First-principles data

compound  symmetry  case  method  remark  result
one N atom replacing one O atom in amorphous In-Ga-Zn oxide (In:Ga:Zn atomic ratio 2:3:1)  -  at an O site originally bonded to Ga at 1.83 Å, Ga at 1.87 Å, In at 2.16 Å  DD-PBE0  a learned potential made the glass; not checked against measurements, and a related check on crystals missed; one site in one model  O vacancy filling energy relative to ½N<sub>2</sub> (q = 0 empty, q = -1 filled, E<sub>F</sub> at the CBM, negative if exothermic) -0.70 eV; O vacancy filling energy relative to ½N<sub>2</sub> (q = +2 empty, q = -1 filled, E<sub>F</sub> at the CBM, negative if exothermic) -1.53 eV
gas-phase dissociative ionization e⁻ + TiCp(OMe)2 → Ti(OMe)2 + Cp⁺ + 2 e⁻  -  -  B2GP-PLYP-D3(BJ)//ωB97X-D3(BJ)  not checked against measurements  thermochemical threshold E<sub>th</sub>(0 K) 12.27 eV
clean (111) surface of Rh  -  reaction C5H5* + H* → CpH (ligand's removal by adsorbed hydrogen; following CpH → C5H5* + H*), 0.99 nm² cell  r2SCAN+rVV10  not checked against measurements; r2SCAN+rVV10's magnetism here may be an artefact  reaction barrier 0.95 eV; E<sub>a</sub>,rev (from adsorbed products) 0.24 eV; overall barrier height, largest energy difference between any state and a later, higher one, counting desorption 3.32 eV
the reaction SiH2Cl* → SiH2* + Cl* on Si-terminated Mo3Si(110)  -  -  optB88-vdW//rev-vdW-DF2  the same calculation in rev-vdW-DF2 missed its lab check  activation barrier relative to the adsorbed reactant 0.16 eV
combined attack by HF(aq) and H<sub>3</sub>O⁺(aq) on the SiON model cluster Si(NH<sub>2</sub>)<sub>3</sub>-OSiH<sub>3</sub> with rupture of the Si–O bond  -  3 further explicit waters, etchant at 1 mol/L, its parts already together, an alternative to the lowest path found, associative path  PBE0-D3(BJ)/SMD//B3LYP-D4  this method missed its lab check  Gibbs free energy barrier at 25 °C (largest rise from the reactants or any preceding minimum) 100.7 kJ/mol
cubic cobalt disilicide  Fm-3m  free-standing 1.13 nm thick (110) film, 6 atomic layers, with 5 O atoms/nm² adsorbed in an ordered layer on the top face, 300 K, current along [1-10]  RPBE on rescaled r2SCAN geometries  not checked against measurements  width-normalized ballistic conductance 8.57 G₀/nm; Sharvin conductance per unit area 0.581 ×10¹⁵ S/m²; ballistic conductance per unit area relative to bulk 0.743; conductivity ratio σ/σ<sub>bulk</sub> assuming equal, constant relaxation times 0.496; ballistic conductance relative to the clean film along the same crystal direction 0.910
Si<sub>0.5</sub>Ge<sub>0.5</sub>(100)-2×1 with one H saturating the dangling bond of each dimer atom  -  etch step (*Si)2SiF2 + HF(g) → (*Si)SiF3 + *SiH (HF breaking the Si-Si back bond; once the site has reacted with 1 HF), at the Si that starts bonded to F at 1.60, F at 1.61, Si at 2.34 and Si at 2.35 Å, whose 2.35 Å bond breaks, 1.22 nm² cell  transition-state theory on HSE06-D3(BJ)//r2SCAN+rVV10 with a ωB97M-V cluster correction  r2SCAN+rVV10 missed its lab check on barriers; a lower path may exist; one random arrangement of the alloy  log10(r/s⁻¹) for barrier crossing per vacant site from the gas at 1 Torr and 25 °C -21.4; log10(r/s⁻¹) for barrier crossing per vacant site from the gas at 1 Torr and 250 °C -10.9; log10(r/s⁻¹) for barrier crossing per vacant site from the gas at 1 Torr and 600 °C -5.2; log10 of the forward rate constant (s⁻¹) at 25 °C, starting from the adsorbed reactant -16.0; log10 of the forward rate constant (s⁻¹) at 250 °C, starting from the adsorbed reactant -4.0
hydroxylated m-HfO<sub>2</sub>(-111) slab with 2.3 singly coordinated and 2.3 bridge-bonded OH groups per nm² of surface  -  Hf atom (in C8H21HfN2O; bonded to 2 N and O, and to 2 O of the surface) of the adsorbed product of the step O-Hf(NEt2)3* + H2O → O-Hf(NEt2)2(OH)* + HNEt2 (earlier: Hf(NEt2)4 binds at O-H and loses NEt2 as HNEt2), coverage 0.76 per nm²  HSE06 ΔSCF on r2SCAN+rVV10 geometries  its lab check passed, but had no case like this; its calibration, in a metal, may not carry over; the product may have lower forms; less sure for a transition metal in a compound  Hf 4f7/2 core ionization energy (relative to the vacuum level of the surface with no adsorbate, calibrated using one experimental peak) 20.89 eV
InGaZnO<sub>4</sub> in the amorphous phase  -  Ga atom (with a share of the trapped electrons; neighbours O at 1.90, 1.90 and 1.91 Å; nearest metal Zn at 2.49 Å; 1.42 Å from the defect) at an O vacancy (charge 0; the missing O was bonded to 2 Ga and 2 Zn; nearest metals Ga at 1.4 Å, Zn at 1.6 Å, Zn at 2.3 Å, Ga at 2.4 Å and Zn at 3.5 Å)  DFT (r2SCAN)  not checked against measurements; a learned potential made the glass; with the core hole its sign may differ  initial-state Ga 1s core-level shift (CLS) from the mean Ga binding energy in the defect-free film 0.08 eV; initial-state gallium 1s core-electron binding energy minus that of the same atom without the defect -0.06 eV
a Si dangling bond (backed by three O) near the interface of SiO2 on Si(001) (model 2)  -  2.6 Å into the amorphous SiO2 from interface 1, total charge 0, reaction: Si• + H2O → Si-OH + H  RPBE + transition-state theory with a kT/h prefactor  one path at one site in one model; not checked against measurements  decadic logarithm of the forward rate constant in 1/s, corrected for zero-point energy, at 125 °C 1.6; decadic logarithm of the forward rate constant in 1/s, corrected for zero-point energy, at 400 °C 6.5; log10 of the backward rate constant in s⁻¹, including ZPE correction, at 125 °C -2.1; log10 of the backward rate constant in s⁻¹, including ZPE correction, at 400 °C 4.3
a-InGaZnO (In:Ga:Zn = 2:1:2)  -  Zn atom (bonded to 6 O; 2.67 Å from the defect) at an O vacancy holding two H (charge +2; as one H on metal and a hydroxyl; the missing O was bonded to 3 In and 1 Ga; nearest metals Ga at 1.8 Å, In at 2.3 Å, In at 2.5 Å, In at 2.5 Å and Ga at 3.6 Å)  LAK on r2SCAN geometries  such values missed their lab check; a learned potential made the glass  ⁶⁷Zn quadrupolar coupling constant C_Q 16.0 MHz
amorphous SiC:H dielectric whose H atomic fraction is 42% (represented by Si<sub>40</sub>C<sub>44</sub>H<sub>60</sub>)  -  reaction Si-CH3 + H2O → Si-OH + CH4 of one molecule with one Si-CH3 bond, at one 1.88 Å bond picked as typical, with the attacked Si bonded to 1 H and 3 C, and the leaving C to 3 H and 1 Si at angles of 109°, 111° and 115° to the bond  PBE0-D3(BJ) on r2SCAN+rVV10 geometries  not checked against measurements; the glass is a bond-switching model  encounter complex energy relative to the infinitely separated molecule and glass 0.03 eV
cubic magnesium oxide  Fm-3m  in shear on (111) along [11-2], other stresses relaxed  DFT (r2SCAN)  past the first instability in r2SCAN  interatomic distance of the most elongated Mg-O neighbor pair at 42% applied shear strain 2.484 Å; interatomic distance of the most elongated Mg-O neighbor pair at 45.5% applied shear strain 2.527 Å; interatomic distance of the most elongated Mg-O neighbor pair at 49% applied shear strain 2.571 Å
aqueous cleavage of the Si-O bond of SiF3-OSO2OH (a cluster model of SiO2 in sulfuric acid) by OH⁻  -  3 further explicit waters, etchant at 1 mol/L, associative path  ωB97M-V/SMD//B3LYP-D4  this method missed its lab check  Gibbs free energy barrier at 25 °C (largest rise from the reactants or any preceding minimum) 21.2 kJ/mol; base-10 logarithm of the per-bond Eyring rate in s⁻¹ at 25 °C and an etchant concentration of 1 mol L⁻¹ 9.1
gas-phase dissociative electron attachment e⁻ + GaBr3(PMe3) → GaBr2(PMe3)⁻ + Br  -  -  r2SCAN-D4//ωB97X-D3(BJ)  not checked against measurements  thermochemical threshold E<sub>th</sub>(0 K) 1.67 eV
amorphous In-Ga-Zn oxide (In:Ga:Zn = 2:1:1)  -  In atom (neighbours O at 2.11, 2.13, 2.14, 2.21 and 2.27 Å; nearest metal Ga at 3.29 Å; 4.88 Å from the defect) at an O vacancy (charge +1; the missing O was bonded to 4 In; nearest metals In at 1.9 Å, In at 2.3 Å, In at 2.5 Å, In at 2.7 Å and In at 3.6 Å)  DFT (r2SCAN)  not checked against measurements; a learned potential made the glass; this method's Ga and In couplings were 30 to 70% too small in two measured radicals; the isotropic part lacks core polarization; this form is never the stable one in HSE06  ¹¹⁵In Fermi contact hyperfine coupling 75.5 MHz; smallest-magnitude principal value of the ¹¹⁵In hyperfine tensor 73.8 MHz; principal value of A(¹¹⁵In) with the second-largest magnitude 74.0 MHz; strongest principal hyperfine coupling to the indium-115 nucleus 78.8 MHz